First-principles data

PBE+U run on KBa2V3O10 (P4/mmm) finished: E_f = -2.63 eV per atom
LDA run on TlI (F-43m) finished: E_f = -0.62 eV per atom; vs measured: TlI (Cmcm): formation enthalpy -123.8 kJ/mol, or -0.6416 eV/atom (298 K)
LDA run on WSi2 (Fm-3m) finished: E_f = 0.48 eV per atom; vs measured: WSi2 (I4/mmm): formation enthalpy -91.8 kJ/mol, or -0.317 eV/atom
rev-vdW-DF2 run on Al3B3N5As (P3m1) finished: E_f = -0.85 eV per atom
PW91 run on NbSiC2 (P63mc) finished: E_f = 0.08 eV per atom
PBE run on Sr2Co2O5 (P4/mmm) finished: E_f = -1.80 eV per atom
PET-OMAD-S (machine-learned potential) run on Sn2PbSeTe2 (P-3m1) finished: E_f = -0.36 eV per atom
PBEsol run on ZrTiNiSi3 (Amm2) finished: E_f = -0.61 eV per atom
PBE+U run on Li5Fe2Ni3O10 (P-1) finished: E_f = -1.68 eV per atom
PET-OMat-S (machine-learned potential) run on cubic FeSe2 (remark: doubtful: it includes the strain energy of another functional's geometry) finished: E_f = -0.33 eV per atom; vs measured: FeSe2 (phase not stated): formation enthalpy -108.7 kJ/mol (298.15 K, derived from measured decomposition enthalpy at 857 K, decomposition calorimetry)
r²SCAN run on Ge4Si5C5 (Cm) finished: E_f = 0.47 eV per atom
r²SCAN run on TaNb3Se8 (Cmmm) finished: E_f = -0.77 eV per atom
PBE+D3(BJ) run on Sc2HgS2Te2 (R3m) finished: E_f = -0.88 eV per atom
PBE+D3(BJ) run on HAsTe3 (R-3) finished: E_f = 0.25 eV per atom
PET-OMat-S (machine-learned potential) run on Ti3VSi3Ge (Pm) finished: E_f = -0.61 eV per atom
PET-OMAD-S (machine-learned potential) run on CaAgAs (P-62m) finished: E_f = -0.81 eV per atom
PBEsol run on Ni2AgSn (Fm-3m) finished: E_f = -0.09 eV per atom
LDA run on TaCoAl2 (Fmmm) (remark: doubtful: it includes the strain energy of another functional's geometry) finished: E_f = -0.10 eV per atom
AM05 run on V2O5 (P-1) finished: E_f = -2.32 eV per atom; vs measured: V2O5 (Pmmn): formation enthalpy -373 kcal/mol (298 K)
PBE run on FePtNi6 (P4/mmm) finished: E_f = -0.07 eV per atom
WC run on TiCr3N4 (Pm-3m) (remark: not the ground state; doubtful: it includes the strain energy of another functional's geometry) finished: E_f = -0.84 eV per atom
PBE+D3(BJ) run on Ga2S2Se (P-3m1) finished: E_f = -0.44 eV per atom
PW91 run on PdFe3 (C2/m) (remark: not the ground state; doubtful: it includes the strain energy of another functional's geometry) finished: E_f = 0.17 eV per atom
PET-OMat-S (machine-learned potential) run on YScN2 (Cm) finished: E_f = -1.82 eV per atom
PBEsol run on AgIrCo2 (P4/mmm) finished: E_f = 0.39 eV per atom
r²SCAN+rVV10 run on InGa3Se3S (P3m1) finished: E_f = -0.67 eV per atom
PET-OMat-S (machine-learned potential) run on Hf2Zr2C3N (R-3m) finished: E_f = -1.22 eV per atom
r²SCAN run on WPt2 (Immm) finished: E_f = -0.35 eV per atom
PBE run on Ga3As2Sb (P3m1) finished: E_f = -0.26 eV per atom
r²SCAN run on WOsP4 (Cm) (remark: doubtful: it includes the strain energy of another functional's geometry) finished: E_f = -0.25 eV per atom
PET-OMat-S+D3(BJ) (machine-learned potential) run on Ga4Te3S (P3m1) finished: E_f = -0.36 eV per atom
r²SCAN run on rhombohedral AgSbTe2 finished: E_f = -0.10 eV per atom; vs measured: AgSbTe2 (Fm-3m): formation enthalpy -44.5 kJ/mol (298 K, EMF)